Calculated properties

When Ag at the coincidence interface of Cu(111) with two sheets of 2H-MoS2 (one solute atom per 1.04 nm², matched at 19:12 surface cells, rotated by 6.6°, MoS2 strained by -0.2% and -0.2%) is calculated with rev-vdW-DF2 (remark: the same calculation in r2SCAN missed its lab check; an idealized interface, with no sites tried inside the MoS2; includes a transfer of charge that parted faces wouldn't have), the Rice-Wang change in the work of separation per solute atom (negative if embrittling) (solute on the MoS2 fracture surface) is 1.81 eV.
We ran DFT (r2SCAN) on Sb at the Σ3 (110) twist grain boundary in bcc Mo (one solute atom per 0.84 nm²) (remark: only its sign was checked against measurements) and found that its Rice-Wang change in the work of separation per solute atom (negative if embrittling) (solute at its most stable site on either fracture surface) is -2.55 eV and its change in the work of separation per area (solute at its most stable site on either fracture surface) is -0.48 J/m².
We ran DFT-PBEsol on Mg at the Σ5 (001) twist grain boundary in fcc Ir (one solute atom per 0.74 nm²) (remark: only its sign in r2SCAN was checked against measurements) and found that its Rice-Wang change in the work of separation per solute atom (negative if embrittling) (solute left where the cleavage finds it) is -0.54 eV.
When W substituting for Al at the coincidence interface of Al3Sc(111) with Ru(0001) (one solute atom per 0.87 nm², matched at 3:13 surface cells, rotated by 16.1°, Ru strained by 2.7% and 2.7%) is calculated with RPBE (remark: the same calculation in r2SCAN missed its lab check; an idealized interface, with no sites tried inside the Ru; the conductor would break within itself first), the Rice-Wang change in the work of separation per solute atom (negative if embrittling) (solute on the Al3Sc fracture surface) is 0.31 eV.
When As substituting for Si at the coincidence interface of Si-terminated NiSi2(111) with Si-terminated 3C-SiC(111) (one solute atom per 1.13 nm², matched at 9:13 surface cells, rotated by 13.9°, SiC strained by 2.9% and 2.9%) is calculated with DFT (r2SCAN) (remark: this method missed its lab check; an idealized interface, with no sites tried inside the SiC; the conductor would break within itself first; includes a transfer of charge that parted faces wouldn't have), the Rice-Wang change in the work of separation per solute atom (negative if embrittling) (solute on the SiC fracture surface) is -1.61 eV and the change in the work of separation per area (solute on the SiC fracture surface) is -0.23 J/m².
We ran DFT (r2SCAN) on S substituting for Si at the Σ3 (112)[1-10] symmetric tilt grain boundary in fluorite CoSi2 (one solute atom per 1.04 nm²) (remark: not checked against measurements; the fracture surfaces are metastable; the host has moments that may be an artifact) and found that its Rice-Wang change in the work of separation per solute atom (negative if embrittling) (solute at its most stable site on either fracture surface) is -1.99 eV, its change in the work of separation per area (solute at its most stable site on either fracture surface) is -0.31 J/m² and its free-surface segregation energy from a substitutional site in bulk CoSi2 (negative if bound) (solute at its most stable site on either fracture surface) is -2.21 eV.
When Ti substituting for Al at the coincidence interface of Al3Sc(111) with N-terminated TiN(111) (one solute atom per 0.87 nm², matched at 1:4 surface cells, rotated by 0°, TiN strained by -3.4% and -3.4%) is calculated with DFT-PBEsol (remark: the same calculation in r2SCAN missed its lab check; an idealized interface, with no sites tried inside the TiN; the conductor would break within itself first), the Rice-Wang change in the work of separation per solute atom (negative if embrittling) (solute on the Al3Sc fracture surface) is 1.85 eV.
We ran RPBE on Sb-on-Si substitution at the tetragonal-MoSi2(110)/wurtzite-AlN(000-1) coincidence interface, N-terminated on the AlN side (interfacial solute density of one atom per 0.71 nm², 4:9 surface cells in coincidence at 0.1°, AlN side strained by -2.8% and -3.1%) (remark: the same calculation in r2SCAN missed its lab check; an idealized interface, with no sites tried inside the AlN; may depend strongly on the coverage; the conductor would break within itself first; the fracture surfaces are metastable) and found that its Rice-Wang change in the work of separation per solute atom (negative if embrittling) (solute on the MoSi2 fracture surface) is -1.92 eV.
We ran RPBE on Al on the Ta site at the (10-12) twin boundary in WC-type TaN (one solute per 0.69 nm² of boundary area) (remark: not checked against measurements) and found that its Rice-Wang change in the work of separation per solute atom (negative if embrittling) (solute left where the cleavage finds it) is -0.39 eV.
We ran r²SCAN+rVV10 on tetragonal MoSi2(110)/graphene-bilayer coincidence interface with Al replacing Si (1 solute per 0.71 nm², 4:13 surface-cell coincidence, twist 13.9°, graphene strain 2.1% and 1.8%) (remark: the same calculation in r2SCAN missed its lab check; an idealized interface, with no sites tried inside the graphene) and found that its Rice-Wang change in the work of separation per solute atom (negative if embrittling) (solute on the MoSi2 fracture surface) is 0.01 eV and its change in the work of separation per area (solute on the MoSi2 fracture surface) is 0.00 J/m².
When Mn substituting for Al at the coincidence interface of Al3Sc(111) with Ta-terminated WC-type TaN(0001) (one solute atom per 0.87 nm², matched at 1:4 surface cells, rotated by 0°, TaN strained by -1.6% and -1.6%) is calculated with DFT-PBEsol (remark: the same calculation in r2SCAN missed its lab check; an idealized interface, with no sites tried inside the TaN; the conductor would break within itself first), the Rice-Wang change in the work of separation per solute atom (negative if embrittling) (solute on the Al3Sc fracture surface) is -0.07 eV.
When Zn_Ti at the (113) twin boundary in C54 TiSi2 (areal solute density 1/0.72 nm⁻², indices referred to a cell with a < b < c) is calculated with RPBE (remark: not checked against measurements; the fracture surfaces are metastable), the Rice-Wang change in the work of separation per solute atom (negative if embrittling) (solute left where the cleavage finds it) is -0.61 eV.